Calculated properties

crystal  symmetry  system  theory  remark  result
amorphous In-Ga-Zn-O (In:Ga:Zn = 1:3:6)  -  Zn atom (bonded to 4 O; 2.48 Å from the defect) at interstitial H (charge -1; as H on metal; nearest metals Zn at 1.7 Å, Ga at 1.7 Å, Zn at 2.5 Å, Zn at 2.9 Å and Zn at 3.1 Å)  r2SCAN  not checked against measurements; a learned potential made the glass; usually not the lowest form at this charge; without the cell's charged background, about 0.2 eV higher per unit of positive charge; with the core hole its sign may differ  initial-state Zn 1s binding-energy shift (relative to its element's mean in the defect-free film) -0.03 eV; initial-state Zn 1s binding-energy shift (relative to the same atom without the defect) 0.04 eV
zincblende Si0.5Ge0.5  -  Re atom occupying a Si lattice site, an ordered alloy, charge 0, spin 1/2, about D2d symmetry, nucleus: Ge with 3 Si at 2.41 Å and 1 Re at 2.42 Å, 2.42 Å from the atom with the most spin, mean of 4 alike  HSE06  -  net spin on the atom (in its Voronoi cell) -0.011 electrons; net s spin on the atom (in its PAW sphere) -0.005 electrons; net p spin on the atom (in its PAW sphere) -0.022 electrons; net d spin on the atom (in its PAW sphere) 0.007 electrons
the reactant complex of the gas-phase protolysis HfF4 + H2O2 → Hf(OOH)F3 + HF  -  singlet  ωB97X-D3(BJ)  -  Hf-F distance (bond that the reaction breaks) 1.95 Å; Hf-F Mayer bond order (bond that the reaction breaks) 0.83; H-O distance (bond that the reaction breaks) 0.98 Å; H-O Mayer bond order (bond that the reaction breaks) 0.94; Hf-O distance (bond that the reaction forms) 2.38 Å; Hf-O Mayer bond order (bond that the reaction forms) 0.29
gaseous V(NtBu)F3  -  name: (tert-butylimido)trifluorovanadium  ωB97M-V//ωB97X-D3(BJ)  -  V 3d share of the extra electron's orbital in the relaxed anion 75 %; F 2p share of the extra electron's orbital in the relaxed anion 14 %; share of the extra electron's orbital in the relaxed anion that lies outside the free atoms' occupied shells 6 %; root-mean-square radius of the extra electron's orbital in the relaxed anion 1.1 Å
single Mg atom adsorbed on clean InAs(110)  -  -  rev-vdW-DF2  the same calculation in r2SCAN+rVV10 missed its lab check on barriers; the adatom is metastable, as it's lower once it enters or rearranges the surface  hopping diffusion barrier in the easiest direction 0.630 eV; hopping diffusion barrier in the second easiest direction 0.990 eV
F-covered monoclinic HfO2(-111), 18.3 F atoms/nm²  -  top Hf atom (originally bonded to 6 F; already out on the surface, 6.3 Å from its lattice site) carrying 2 H (the surface has 2 F fewer), in a rebuilt form of the surface, 1.31 nm² cell  r2SCAN+rVV10  includes a rearrangement of the surface; the surface has many rebuilt forms, and lower ones may exist; the surface is metastable, as it has a lower form  Bader charge of the Hf atom 2.73 e; total Bader charge of the ligands -1.15 e; outward displacement of the Hf atom -2.75 Å; length of the Hf atom's shortest bond to the surface 2.01 Å; number of the Hf atom's remaining bonds to the surface 5
OH adsorbed on Ir(211) precovered with 9.1 CO per nm²  -  1.09 nm² cell  RPBE//rev-vdW-DF2  the same calculation in rev-vdW-DF2 missed its lab check on clean surfaces  formation energy (against H2O(g) and H2(g)) 1.01 eV; change in adsorption energy from the clean surface (positive if weaker) 1.30 eV
amorphous In-Ga-Zn-O (In:Ga:Zn = 2:3:1)  -  O atom (neighbours In at 2.08 Å (which has 6 O), In at 2.09 Å (6 O), In at 2.14 Å (6 O)), defect-free, quenched sample 7, 1 eV broadening, energy scale calibrated to ZnO's measured peak  LAK with a full core hole on r2SCAN geometries  not checked against measurements; a learned potential made the glass  peak cross-section of the O K-edge absorption (1st of 2 peaks) 1.31 Mb; peak cross-section of the O K-edge absorption (2nd of 2 peaks) 0.74 Mb
tetragonal titanium trialuminide  #139  interstitial Br, Br takes a site of Al and pushes that atom out, under 1 bar each of HBr and H2, if no compound forms  r2SCAN  not checked against measurements  log10 of the solubility in Br atoms per host atom (100 °C) -75.1; log10 of the solubility in Br atoms per host atom (400 °C) -43.6; log10 of the solubility in Br atoms per host atom (800 °C) -29.0
BAs  F-43m  in tension along [211], other stresses relaxed  RPBE  -  true tensile stress (at 1% tensile strain) 2.80 GPa; true tensile stress (at 2.5% tensile strain) 6.78 GPa; true tensile stress (at 5% tensile strain) 12.7 GPa; true tensile stress (at 7.5% tensile strain) 17.8 GPa; true tensile stress (at 10% tensile strain) 21.8 GPa; true tensile stress (at 12.5% tensile strain) 24.7 GPa
clean alpha-Al2O3 (0001)  -  etch step COF2(g) → COF (on 1 Al and 1 O) + F (on 1 Al), with the surface's Al-Al, Al-O and Al-O parted (COF2 breaking its C-F bond), 1.37 nm² cell  r2SCAN+rVV10  charges from the smooth valence density  Bader charge of the reacting O atom at the transition state -1.54 e; Bader charge of the reacting Al atom at the transition state 2.48 e; Bader charge of the reacting C atom at the transition state 2.30 e; Bader charge of the reacting F atom at the transition state -0.66 e
amorphous In-Ga-Zn oxide (In:Ga:Zn = 3:2:1)  -  H atom (neighbours Ga at 1.59 Å (which has 5 O); nearest O at 2.65 and 2.70 Å) at interstitial H (charge -1; as H on metal; nearest metals Ga at 1.6 Å, Ga at 2.9 Å, In at 3.0 Å, Zn at 3.5 Å and Ga at 3.5 Å)  r2SCAN  such values missed their lab check, which had only other elements; a learned potential made the glass; usually not the lowest form at this charge  quadrupole coupling C_Q of ²H 0.067 MHz; field-gradient asymmetry η 0.04
reaction Mo((CH3)3CN)2(N(CH3)2)2* + H* → Mo((CH3)3CN)2(N(CH3)2)* + HN(CH3)2* on Si-terminated Mo5Si3(110)  -  -  rev-vdW-DF2  the saddle is only one stage's, and another may be higher; DFT didn't follow the whole path  Mo-N distance in the transition state (breaking bond) 2.10 Å; N-H distance in the transition state (forming bond) 1.51 Å; magnitude of the transition state's imaginary frequency (rigid slab) 1150 cm-1; net Bader charge on the adsorbate in the transition state -0.18 e; zero-point correction to the forward barrier -0.07 eV
monoclinic hafnium(IV) oxide  -  Si atom occupying a Hf lattice site next to an Y atom occupying a Hf lattice site, charge -1, atom: Y with 7 O at 2.13 to 2.38 Å, part of the defect  r2SCAN  -  Bader charge of Y (ground state) 2.24 e
a shorted capacitor of polar (Pca21) Hf0.5Zr0.5O2 (111) between Ru(0001) electrodes  -  6 cation planes thick, ordered alloy, hcp Ru strained to fit the film, abrupt single-domain model, polarization counted from cubic fluorite, with Al in place of the metal of the electrode's first plane at its top interface, polarized away from the top interface, at the interface that the polarization points away from  r2SCAN+rVV10  not checked against measurements  distance from the film's outermost cations to the electrode's first plane 2.87 Å; buckling of the electrode's first plane 0.44 Å; Bader charge of the nearer half of the electrode 4.20 e/nm²; mean Bader charge of the film's outermost O -1.44 e; greatest height of the film's O beyond its outermost cations 1.15 Å
hexagonal elemental ruthenium  #194  self-supporting film (orientation (0001), thickness 2.99 nm), 14 atomic layers, with 7.9 H atoms/nm² adsorbed in an ordered layer on the top face  RPBE on rescaled r2SCAN geometries  not checked against measurements  adsorption energy per H atom (against ½ H2, negative if bound, without zero-point energy) -0.46 eV
gaseous TaCl5(OH2)  -  name: aquapentachlorotantalum  binary-encounter-Bethe (BEB) theory on G0W0 levels//ωB97X-D3(BJ)  not checked against measurements  total electron-impact ionization cross section at 12 eV 0.380 Å²; total electron-impact ionization cross section at 15 eV 3.45 Å²; total electron-impact ionization cross section at 20 eV 9.38 Å²; total electron-impact ionization cross section at 30 eV 17.1 Å²; total electron-impact ionization cross section at 50 eV 23.0 Å²; total electron-impact ionization cross section at 70 eV 24.1 Å²
amorphous In-Ga oxide (In:Ga = 2:1)  -  In atom (bonded to 5 O; to 6 O without the defect; 3.98 Å from the defect) at an O vacancy (charge 0; the missing O was bonded to 2 In and 1 Ga; nearest metals Ga at 1.5 Å, In at 1.9 Å, In at 2.4 Å, In at 3.2 Å and Ga at 3.3 Å)  LAK on r2SCAN geometries  such values missed their lab check, which had only other elements; a learned potential made the glass  quadrupole coupling C_Q of ¹¹⁵In 256 MHz
NbOI2-type TaOF2 monolayer  -  relaxed from a polar start  LDA  the same calculation in r2SCAN+rVV10 missed its lab check; rough, as the gap is nearly or fully closed; it has no polar well  polar displacement of the metals along the metal-oxygen chain axis 0.000 Å
amorphous In-Ga-Zn-O (In:Ga:Zn = 2:1:3)  -  In atom (bonded to 4 O; to 6 O without the defect; 2.69 Å from the defect) at an O vacancy (charge +2; the missing O was bonded to 3 In and 1 Zn; nearest metals In at 2.1 Å, In at 2.4 Å, In at 2.7 Å, Zn at 2.8 Å and Zn at 3.4 Å)  r2SCAN  such values missed their lab check, which had only other elements; a learned potential made the glass; includes a lasting rearrangement of the glass  quadrupole coupling C_Q of ¹¹⁵In -230 MHz; field-gradient asymmetry η 0.08
ZB gallium monoarsenide  -  Si atom occupying a Ga lattice site next to a Zn atom occupying a Ga lattice site, charge 0, Cs symmetry, local vibrational mode: the 3rd highest of 3  HSE06 at r2SCAN's lattice  -  harmonic wavenumber (64-site cell, one k-point) 382 cm-1
low-cristobalite SiO2(101) (single-silanol coverage: 4.9 nm⁻²)  -  band of the antisymmetric deformation of CH3 bonded to C (6 modes per cell) at the reacting site after the step O-H* + Hf(OEt)4 → O-Hf(OEt)3* + EtOH, 1.6 nm² cell  PBEsol  not checked against measurements; the product may have lower forms; rough, from few k-points  infrared intensity (per cell, summed over both in-plane directions) 21 km/mol
Ni  Fm-3m  interstitial Br, ferromagnetic, under 1 bar each of HBr and H2, if no compound forms  RPBE  not checked against measurements; the small cell strains the interstitial, raising its energy  log10 of the solubility in Br atoms per host atom (100 °C) -95.7; log10 of the solubility in Br atoms per host atom (400 °C) -55.1; log10 of the solubility in Br atoms per host atom (800 °C) -36.1
interstitial H near the amorphous SiO2/β-Ga2O3(-201) interface  -  5.2 Å into the β-Ga2O3 from interface 2, bonded to 1 O at charge +1, bonded to 2 Ga at charge -1  TASK  one site in one model; the same calculation in HSE06 missed its lab check  transition level above valence band of β-Ga2O3 (+1/-1) 3.26 eV